Crystal  Symmetry  System  Functional  Theoretical energy gap [eV]  experiment
strontium lithium silicide (SrLiSi)  P63/mmc  -  HSE06  0.00  -
HfSnS4  P3m1  +1.5% biaxial strain in the (0001) plane, other dimensions held  GW (G0W0@HSE06)  2.37  -
CaPb4Se2S3  C2/m  -  HSE06  1.51  -
thorium thallium fluoride (ThTl2F6)  P-62m  -  SCAN+rVV10  4.04  -
Hf3C2N  P-3m1  -  vdW-DF-C09  0.00  -
TiV2SiC4  P3m1  on the lattice of TiMo2SiC4  HSE06  0.00  -
BaB2PbO6  R-3  under biaxial strain of +1% in the (10-10) plane  HSE06  3.46  -
strontium cadmium silicide (SrCd2Si2)  I4/mmm  -  r²SCAN  0.00  -
yttrium nitride  P63/mmc  under +1.5% shear between [1-100] and [11-20]  evGW0@r2SCAN  1.71  unstrained YN (Fm-3m): band gap = 1.5 eV
magnesium platinum selenide (MgPt3Se8)  R-3m  -  HSE06+D3(BJ)  0.00  -
intermetallic Rh3Ir  Pm-3m  -  TPSS  0.00  -
intermetallic HfRhNiCu  Pmmm  under biaxial strain of -1.6% in the (001) plane  HSE06  0.00  -
zirconium tin oxide (ZrSnO4)  I41md  -  GW (G0W0@HSE06)  4.64  -
cobalt tantalum silicide (Co2TaSi2)  I4/mmm  -  HISS+SOC  0.00  -
W4Al3  I4/mmm  -  HSE06  0.00  -
sodium tin iridium hydride (NaSnIrH6)  P3m1  with the lattice vectors of NaPbIrH6  DSH+SOC  2.67  -